Compound; Space group; Case; Method; Average volume per atom [Å³/atom]
YCr2Si2 (yttrium chromium silicide); No. 139; (001) in-plane biaxial strain of +2%; PET-OMat-S (machine-learned potential); 16
PtCo2PdNi4 intermetallic; No. 47; uniaxially strained by -0.5% along [100]; PET-OMat-S (machine-learned potential); 12